DFT results

Compound  Space group  Case  Functional  Remark  Result
Mg2Au4Sn  C2/m  Ga substituting for Au (next to 8 Au and 6 Mg), 1 in 24  r2SCAN  -  density of states within about 0.4 eV of the Fermi level 0.259 states/eV per atom
(010) AsCa₂GaGe surface  #11  4.1 Å thick  HSE06  -  electron affinity 2.2 eV
CuTa  -  (101) surface slab, roughly 10 Å in thickness, a {221} face of the cubic parent, outermost copper substituted with aluminum  PBEsol  -  mean distance to the nearest neighbour 2.605 Å; height between the outermost atoms 9.732 Å; distance from a replaced site to the nearest atom of the rest of the film 2.496 Å
(100) CdTe₅Zn₄ surface  #82  14.6 Å thick  r2SCAN+D3(BJ)+SOC  doubtful: it includes the strain energy of another functional's geometry  surface energy 0.7 J/m²